Simulation summary

According to r²SCAN+rVV10, tetragonal Hg5 Te8 Tl2 (space group I4̄m2, No. 119) has a bulk modulus of 33 GPa.
At the G₀W₀@r²SCAN (with r²SCAN's spin-orbit coupling added) level, monoclinic Pb2 S8 Zr3 (space group C2/m, No. 12) shows a theoretical least direct gap by G0W0 with spin-orbit coupling of 2.25 eV and a theoretical excess of the least direct gap over the band gap by G0W0 with spin-orbit coupling of 0.33 eV.
At the a hydrogen-like model (on r²SCAN+rVV10's band mass) level, interstitial Zn in rhombohedral ordered Bi₂Te₁.₅Se₁.₅ (space group R3m, No. 160) (remark: a hydrogen-like estimate) shows a defect's donor level, below the conduction-band bottom of 0.00 eV and a defect's deepest level, from the nearer band edge of 0.00 eV.
According to HSE06, rhombohedral Na1 S2 Sc1 (space group R3̄m, No. 166) has a theoretical least direct gap of 3.68 eV.
At the r²SCAN level, triclinic Ca3 Fe2 O12 Re2 (space group P1, No. 1) shows a density of 5.95 g/cm³, an energy above competing phases of 26 meV/atom, a cohesive energy of 5.69 eV/atom and a states at Fermi level of 0.19 per eV per atom.
According to r²SCAN+rVV10, YIn2Te4 (space group R-3m) has a barrier to sliding of 2.92 meV/Å² and a barrier to sliding, at the harder gap if there are two of 2.92 meV/Å².
At the HSE06 level, orthorhombic Be2 Cd1 Se3 (space group Fdd2, No. 43) shows a theoretical band gap of 3.38 eV.
At the r²SCAN level, rhombohedral Bi6 O8 S1 (space group R3̄, No. 148) shows a net magnetic moment of 0.00 μB/atom.
At the r²SCAN+rVV10 level, the (101) surface of InBi (space group P4/nmm) shows a surface energy of 0.50 J/m2.
According to r²SCAN, tetragonal Sb1 Tm3 (space group P4₂/n, No. 86) has a shear modulus of 34 GPa and a Young's modulus of 87 GPa.
According to r²SCAN, PbY3N2 (space group P63/mmc) has a net magnetic moment of 0.00 μB/atom.
At the r²SCAN level, Mo3Mn3C (space group Fd-3m) shows a bulk modulus of 182 GPa.
At the r²SCAN level, rhombohedral O12 Ti6 V1 (space group R3̄, No. 148) shows a bulk modulus of 198 GPa.
At the r²SCAN level, Ba2VO4 (space group P21/c) shows a density of 5.35 g/cm³, an energy above competing phases of -7 meV/atom and a cohesive energy of 5.86 eV/atom.
At the r²SCAN level, orthorhombic Mg1 Rh3 (space group Imm2, No. 44) shows a formation energy of -0.27 eV/atom.
At the a hydrogen-like model (on r²SCAN's band mass) level, interstitial Al in tetragonal As4 Be1 Ge2 Zn1 (space group I4̄2m, No. 121) (remark: a hydrogen-like estimate) shows a defect's donor level, below the conduction-band bottom of 0.01 eV.
According to r²SCAN+rVV10, Y5SnTe5 (space group C2/m) has a bulk modulus of 52 GPa.
At the the study of adsorption in BEEF-vdW (on RPBE's structures) level, a (001)-oriented surface of orthorhombic P3 Rh3 Sr2 (space group Immm, No. 71) shows a spread of the adsorption energy of CO over BEEF-vdW's ensemble of 0.18 eV.
According to HSE06, monoclinic Ca1 Mo5 O8 (space group P2₁/c, No. 14) has a theoretical least direct gap of 0.70 eV and a theoretical band gap with spin-orbit coupling of 0.69 eV.
At the r²SCAN level, tetragonal Hf2 Si4 Ti3 (space group P4₁2₁2, No. 92) shows a volume of 15.9 Å³/atom.
According to the study of doping limits (r²SCAN, against HSE06's band edges), tetragonal Ag1 Cd1 Cu1 Si1 Te4 (space group I4̄, No. 82) has a p-type doping limit above the valence-band top of -0.01 eV and a n-type doping limit below the conduction-band bottom of 0.981 eV.
At the r²SCAN+rVV10 level, Bi6MoO12 (space group R-3) shows a density of 8.94 g/cm³, an energy above competing phases of 27 meV/atom and a cohesive energy of 4.45 eV/atom.
According to PBEsol, triclinic Nd1 O32 Zr15 (space group P1, No. 1) has a volume of 11.9 Å³/atom.
At the r²SCAN+rVV10 level, CaAlBi (space group I4/mmm) shows a volume of 26.5 Å³/atom.